crystal	symmetry	functional	calculated least direct gap [eV]
monoclinic Nb2MoO6	C2/m	DFT-HSE06	0.79
C14H14F2N2NiO10S2	P-1	DFT-HSE06	4.40